First-principles data

ordered Zn$_{0.5}$Hg$_{0.5}$S$_{0.5}$Se$_{0.5}$ (space group Pmm2, orthorhombic), -3% equibiaxial strain in (001); r²SCAN; lattice constant a 3.920 Å; lattice constant b 3.968 Å; lattice constant c 6.097 Å; density 6.600 g/cm³; mean distance to the nearest neighbour 2.422 Å; shortest distance from Zn to its first shell of neighbours 2.345 Å
WMoTe4, sheet; GGA-PBE; lattice constant a 3.559 Å; lattice constant b 6.165 Å; mean distance to the nearest neighbour 2.739 Å; height between the outermost atoms 3.627 Å; shortest distance from Te to its first shell of neighbours 2.738 Å; longest distance from Te to its first shell of neighbours 2.742 Å
Zn6GaAl3O12 (space group Cm), -1% biaxial strain in the (001) plane; r²SCAN; lattice constant a 27.47 Å; lattice constant b 3.098 Å; lattice constant c 5.479 Å; density 5.244 g/cm³; mean distance to the nearest neighbour 1.920 Å; shortest distance from Al to its first shell of neighbours 1.764 Å
Mn$_3$AuZn$_2$ (space group Cmmm, orthorhombic); GGA-PBEsol; lattice constant a 3.843 Å; lattice constant b 11.58 Å; lattice constant c 3.730 Å; density 9.851 g/cm³; mean distance to the nearest neighbour 2.652 Å; shortest distance from Au to its first shell of neighbours 2.678 Å